First-principles data

Task: estimate the r²SCAN+rVV10 with HSE06 band edges result for Ru on Mo's site in 2H-MoTe2 (P63/mmc) (in the growth that favours it most, with chemical potentials relative to the elements of -1.24 eV for Ru and -0.92 eV for Mo) (remark: not checked against measurements).
Answer: defect formation energy at the valence band maximum (q = +2) 0.60 eV, defect formation energy at the valence band maximum (q = +1) 0.85 eV, defect formation energy at the valence band maximum (q = 0) 1.47 eV and E_form (EF at midgap) 1.45 eV